DFT results

Y2TeSe (space group No. 99) by DFT (PBEsol) → near-Fermi-level density of states (DOS, window half-width ≈ 0.2 eV) 0.480 states/eV per atom, average Fermi velocity 5.583 10⁵ m/s, direction-averaged ω_p 4.205 eV, free-carrier plasma energy in the ab plane 4.695 eV, Drude plasma energy ħω_p along the c axis 2.994 eV, direction-averaged ρλ 17.42 10⁻¹⁶ Ω m²
Ca2Rh3Co (space group No. 166) by DFT (PBEsol) (remark: without LO-TO splitting) → top zone-centre optical mode 271 1/cm